Computed values

PdAgCu2 [P4/mmm], on the lattice of AuAgCu2; DFT-PBEsol; electronic density of states near the Fermi level (within about 0.2 eV) 0.309 states/eV per atom
Hf2CGe [Imm2], on the lattice of Hf2CSi; DFT-PBEsol; electronic density of states near the Fermi level (within about 0.2 eV) 0.665 states/eV per atom; mean Fermi speed 3.511 10⁵ m/s
Sn2SiC [Cm]; DFT-r2SCAN; electronic density of states near the Fermi level (within about 0.2 eV) 0.296 states/eV per atom
BaMg2Pb2 [P4/nmm], +1.5% biaxial strain in the (001) plane, other dimensions held; AM05 (remark: doubtful); electronic density of states near the Fermi level (within about 0.2 eV) 0.277 states/eV per atom
copper monoxide, freestanding sheet; DFT (LDA) (remark: doubtful: a missing or small moment may come from starting with too little spin, or none); electronic density of states near the Fermi level (within about 0.2 eV) 0.456 states/eV per atom
SnMoS₄ [#10]; vdW-DF; electronic density of states near the Fermi level (within about 0.2 eV) 0.363 states/eV per atom
zirconium sulfocarbide MAX phase; SCAN; electronic density of states near the Fermi level (within about 0.2 eV) 0.194 states/eV per atom
MoTiSi₄ [#38], -1.2% biaxial strain in the (100) plane; DFT-PBEsol; electronic density of states near the Fermi level (within about 0.2 eV) 0.648 states/eV per atom; strain-induced change in total energy 1.261 meV per atom; average in-plane stress (σxx + σyy)/2 (tensile > 0) -0.685 GPa